Simulation summary

1. ordered AgTe2I0.5Br0.5 (P1, triclinic): r2SCAN+rVV10 net moment 0.00 μB/atom
2. AgCuGeTe3 (Cc, monoclinic): r2SCAN+rVV10 net moment 0.00 μB/atom
3. Mg3CdS4 (Pmn21): r2SCAN net moment 0.00 μB/atom
4. Na3TaS4 (R3c): PBE net moment 0.00 μB/atom
5. AcBaHfO6Sc (P-1, triclinic): r2SCAN net moment 0.00 μB/atom
6. InNaSn2 (P2_12_12_1, orthorhombic): r2SCAN net moment 0.00 μB/atom
7. BrCl2Cu3 (Imm2, orthorhombic): r2SCAN+rVV10 net moment 0.00 μB/atom
8. B5ReScW3 (Cmcm, orthorhombic): r2SCAN net moment 0.00 μB/atom
9. HgPd2Te3 (P-3m1): r2SCAN+rVV10 net moment 0.00 μB/atom
10. InPbRh3S2 (R-3m, rhombohedral): r2SCAN net moment 0.00 μB/atom
11. BBa2NaO4 (C2/c, monoclinic): r2SCAN net moment 0.00 μB/atom
12. Li2ZnO2 (C2): r2SCAN net moment 0.00 μB/atom
13. Ca2GaLi (Fm-3m, cubic): HSE06 net moment 0.00 μB/atom
14. MnSbZr (F-43m, cubic): PBE net moment 0.67 μB/atom
15. Ta4WOsB4 (P4/m): PBE net moment 0.00 μB/atom
16. F3O3PSr2 (P1, triclinic): r2SCAN net moment 0.00 μB/atom
17. CoMn3Si (P2_13, cubic): r2SCAN+rVV10 (remark: the magnetic order is undecided) net moment 0.68 μB/atom
18. Zr3Ta2Si3 (P63/mcm): PBE net moment 0.00 μB/atom
19. Cl2F5K3Ni2 (I4/mmm, tetragonal): r2SCAN+U net moment 0.00 μB/atom
20. CdCs2Hg2Te4 (Ibam, orthorhombic): r2SCAN+rVV10 net moment 0.00 μB/atom
21. Bi2ClEuO4 (P4/mmm, tetragonal): PBE net moment 0.00 μB/atom
22. CoMnSn4 (P4/nbm, tetragonal): r2SCAN net moment 0.81 μB/atom
23. nitrogen(IV) oxide (NO2) (R3m, rhombohedral): r2SCAN+D4 net moment 0.00 μB/atom
24. Li6NbPS8 (Pm, monoclinic): r2SCAN net moment 0.00 μB/atom